Calculated properties

With RPBE on r²SCAN geometries, we obtain for cadmium diffusing by the vacancy mechanism in Ti3SiC2 (space group P63/mmc) (on Si's site, paired with a vacancy of Si) (remark: not checked against measurements) a vacancy–solute binding energy, positive for attraction of -0.02 eV.
Calculations on antimony diffusing by the vacancy mechanism in RuSi (space group Pm-3m) (on Si's site, paired with a vacancy of Si) with RPBE on r²SCAN geometries (remark: not checked against measurements) yield a vacancy–solute binding energy, positive for attraction of 0.51 eV.